Calculated properties

* hexagonal ReSTe (P-6m2): r2SCAN+rVV10 calculated E_g 0.00 eV
* trigonal HfSSe (P3m1): PBE+D3(BJ) calculated E_g 0.55 eV
* monoclinic ordered Y3Al0.5Ga0.5N4 (C2/m): DFT (PBE) calculated E_g 0.58 eV
* hexagonal ordered AlSe0.5S0.5 (P-6m2), keeping the Ga2SeS lattice: PBE+D3(BJ) calculated E_g 1.02 eV
* RuCo (R-3m): optB88-vdW (remark: not the ground state) calculated E_g 0.00 eV
* trigonal VTa2C3 (P-3m1), -2.4% strain along [0001], no Poisson relaxation: DFT (PBEsol) calculated E_g 0.00 eV
* SiO2 (P3121): GW (G₀W₀@PBE) calculated E_g 9.02 eV [lab value: band gap 9.0 eV (quartz, approximate)]
* cubic NbTl3Se4 (I-43m): hybrid DFT (HSE06) calculated E_g 2.87 eV
* tetragonal Sb2Se (P4/nmm): r2SCAN+rVV10 calculated E_g 0.00 eV
* Cd2ZnCl6 (P-3m1), +3% uniaxial strain along [11-20]: PBE0@PBE calculated E_g 5.70 eV
* Co2AlGa (Fm-3m): DFT (r2SCAN) calculated E_g 0.00 eV
* tetragonal SnTiPb2O6 (I4mm): DFT (PBE) calculated E_g 2.46 eV
* Ca3PCl3 (Pm-3m), +2.4% shear strain between [110] and [001]: GW (G₀W₀@PBE) calculated E_g 3.36 eV
* trigonal Ga2InLuO6 (P-3m1): MS2 calculated E_g 1.87 eV
* trigonal Zn3CTe (P3m1), keeping the Zn3CSe lattice: DFT (PBE) calculated E_g 0.00 eV
* tetragonal W2SiC (P4/mmm), keeping the Ta2SiC lattice: DFT (r2SCAN) calculated E_g 0.00 eV
* trigonal ordered Sn0.25Si0.25Ge0.5 (P3m1), P3m1 ordering, 17% unlike pairs: hybrid DFT (HSE06) (remark: doubtful: the step to a band edge, which was taken from another method's bands, may not hold here) calculated E_g 0.00 eV
* trigonal Al2InAs2Sb (P3m1): DFT (PBEsol) calculated E_g 0.28 eV
* rhombohedral GdLiSe2 (R-3m): hybrid DFT (HSE06) calculated E_g 1.80 eV
* zinc-blende SiC, +3.6% strain along [110], no Poisson relaxation: hybrid DFT (HSE06) calculated E_g 2.25 eV [lab value: unstrained SiC (beta, F-43m): band gap 2.4 eV]
* MoSeTe (P63mc): PBEsol0 calculated E_g 1.65 eV
* B1 LiF, uniaxial [001] strain of -0.5%: PBEsol+D3 calculated E_g 9.26 eV [lab value: unstrained LiF (Fm-3m): band gap 14.0 eV (approximate value)]
* rhombohedral FeBi2YO6 (R3): DFT (PBE) (remark: doubtful) calculated E_g 1.07 eV
* cubic CaCl2 (Fm-3m), biaxial ε_∥ = +1%, (001) plane: HSE06+D3(BJ) calculated E_g 6.23 eV [lab value: unstrained CaCl2 (Pnnm): band gap 10.5 eV (single crystal, XPS and quantum yield)]